Computed values

According to r²SCAN, an O atom (bonded to 1 In and 3 Zn; 3.11 Å from the defect) at an O vacancy holding one H (charge -1; as H on metal; the missing O was bonded to 2 In and 2 Zn; nearest metals In at 2.0 Å, Zn at 2.0 Å, In at 2.1 Å, Zn at 2.3 Å and Ga at 3.4 Å) in amorphous In-Ga-Zn-O (In:Ga:Zn = 2:1:2) (remark: not checked against measurements; a learned potential made the glass; it may ionize in a larger cell; metals trap two of the electrons, and in HSE06 such forms are almost never as stable as charge +1; without the cell's charged background, about 0.2 eV higher per unit of positive charge; with the core hole its sign may differ) has an initial-state O 1s binding-energy shift (relative to its element's mean in the defect-free film) of 0.19 eV and an initial-state O 1s binding-energy shift (relative to the same atom without the defect) of -0.24 eV.
According to r²SCAN, an O atom (of a hydroxyl; neighbours Ga at 1.86 Å (which has 5 O), In at 2.28 Å (5 O); H at 0.973 Å; 0.97 Å from the defect) at interstitial H (charge +1; as a hydroxyl; nearest metals Ga at 2.5 Å, In at 2.9 Å, In at 2.9 Å, Ga at 3.0 Å and Ga at 3.2 Å) in amorphous In-Ga oxide (In:Ga = 1:2) (remark: not checked against measurements; a learned potential made the glass; the structure isn't a minimum in HSE06; without the cell's charged background, about 0.2 eV higher per unit of positive charge; with the core hole its sign may differ) has an initial-state O 1s binding-energy shift (relative to its element's mean in the defect-free film) of 0.80 eV and an initial-state O 1s binding-energy shift (relative to the same atom without the defect) of 0.82 eV.
At the r²SCAN level, an O atom (bonded to 4 In; 3.83 Å from the defect) at an O vacancy holding two H (charge +2; as one H on metal and a hydroxyl; the missing O was bonded to 2 In and 2 Ga; nearest metals Ga at 1.8 Å, In at 2.4 Å, Ga at 2.4 Å, In at 2.4 Å and Ga at 3.4 Å) in amorphous In-Ga oxide (In:Ga = 3:1) (remark: not checked against measurements; a learned potential made the glass; without the cell's charged background, about 0.2 eV higher per unit of positive charge; with the core hole its sign may differ) shows an initial-state O 1s binding-energy shift (relative to its element's mean in the defect-free film) of 0.30 eV and an initial-state O 1s binding-energy shift (relative to the same atom without the defect) of -0.06 eV.
At the r²SCAN level, an O atom (neighbours Ga at 1.78 Å (which has 4 O), Ga at 1.86 Å (5 O); 2.41 Å from the defect) at an O vacancy (charge +2; the missing O was bonded to 3 Ga; nearest metals Ga at 1.9 Å, Ga at 2.2 Å, Ga at 2.8 Å, Ga at 3.0 Å and Ga at 3.3 Å) in In-Ga-O in the amorphous phase (In:Ga at. ratio 1:5) (remark: not checked against measurements; a learned potential made the glass; includes a lasting rearrangement of the glass; without the cell's charged background, about 0.2 eV higher per unit of positive charge; with the core hole its sign may differ) shows an initial-state O 1s binding-energy shift (relative to its element's mean in the defect-free film) of -1.02 eV and an initial-state O 1s binding-energy shift (relative to the same atom without the defect) of -1.52 eV.